Calculated properties

1. TiTaMo2 [Fm-3m]: revPBE ΔHf -0.10 eV/atom
2. C3Si5 [P3m1]: LAK ΔHf 0.73 eV/atom